Task: estimate the LAK on r2SCAN geometries result for an O atom (bonded to 1 In, 2 Ga and 1 Zn; 3.73 Å from the defect) at interstitial H (charge +1; as a hydroxyl; nearest metals Ga at 2.3 Å, Zn at 2.5 Å, Zn at 2.6 Å, Ga at 2.6 Å and Zn at 2.8 Å) in a-InGaZnO4 (cooling rate 270 K/ps) (remark: such values missed their lab check; a learned potential made the glass; includes a lasting rearrangement of the glass).
Answer: electric quadrupole coupling constant C_Q of the O-17 nucleus 3.38 MHz